DFT results

Within PBE, V3AsP (P4/m) is found to have a cell length a of 9.219 Å and a length of lattice vector c of 3.260 Å.